Calculated properties

WV₃Ta₂ (R-3m)
functional: DFT-HSE06
volume: 15.4 Å3/atom